Calculated properties

At the r2SCAN meta-GGA level, Pb2Si4C5Ge (#8) shows a crystallographic density D_x of 6.447 g/cm3, an average nearest-neighbour interatomic distance of 1.991 angstrom, a lattice constant a of 17.50 angstrom, a b of 3.375 angstrom, a c-axis lattice parameter of 6.092 angstrom and a conventional unit-cell parameter β of 109.2 deg.